Na2MoO4 (space group Fd-3m), +1% uniaxial strain along [001] by PBEsol (remark: doubtful: two programs disagree under PBEsol) => hole eff. mass (directional harmonic avg.) 5.866 m₀
monoclinic ordered CuIn0.5Ga0.5O2 (space group P2/m, no. 10) by PBEsol+D3(BJ) (remark: doubtful) => hole eff. mass (directional harmonic avg.) 1.043 m₀
cotunnite-type SnCl2, biaxially strained by +4.5% in the (100) plane by vdW-DF => hole eff. mass (directional harmonic avg.) 1.614 m₀, total energy per atom referenced to zero strain 10.27 meV atom⁻¹, mean in-plane stress (negative in compression) 1.153 GPa
SrPbTi2O6 (space group P4/mmm), on the lattice of SrPbSn2O6 by PBEsol (remark: doubtful) => hole eff. mass (directional harmonic avg.) 1.621 m₀
monoclinic cesium gallium telluride CsGaTe2 (space group C2/c, no. 15), biaxially strained by -1% in the (010) plane by PBEsol (remark: doubtful) => hole eff. mass (directional harmonic avg.) 0.730 m₀
PbGeSSe (space group Pm) by rev-vdW-DF2 (remark: doubtful: the gap is so narrow that the bands may be inverted) => hole eff. mass (directional harmonic avg.) 0.385 m₀
GeTi3O8 (space group P312) by GFN1-xTB (tight binding) => hole eff. mass (directional harmonic avg.) 2.280 m₀
w-BN (space group P63mc), +1.2% uniaxial strain along [1-100] by PBEsol => hole eff. mass (directional harmonic avg.) 0.690 m₀